First-principles data

## NaAlI4 (I-4)
PET-OMAD-S+D3(BJ) (machine-learned potential) results
formation energy per atom: -1.13 eV per atom